CsH2AsO4 (space group P21/m) was studied in DFT (PBE), where its average distance between As and its 4 nearest neighbours equals 1.726 Å.
Within DFT (PBEsol), Ga4AlAs4Sb (space group Cm) is found to have an average distance between As and its 4 nearest neighbours of 2.464 Å.
Within DFT (r2SCAN), ordered In0.5Ga0.5As0.875P0.125 (space group Pm, #6) is found to have an average distance between As and its 4 nearest neighbours of 2.552 Å and an average distance between P and its 4 nearest neighbours of 2.461 Å.
InGaAsSb (space group Cm) was studied in DFT (PBEsol), where its average distance between As and its 4 nearest neighbours equals 2.592 Å.